Calculated properties

At the G0W0@ωB97X-D3(BJ)//ωB97X-D3(BJ) level, gaseous CuF(dmap) (name: (1-dimethylamino-2-propoxo)fluorocopper) (remark: not checked against measurements) shows a binding energy of the occupied level numbered 43 from the HOMO, degenerate sets counted once of 29.3 eV, a binding energy of the occupied level numbered 44 from the HOMO, degenerate sets counted once of 30.2 eV and a binding energy of the occupied level numbered 45 from the HOMO, degenerate sets counted once of 33.3 eV.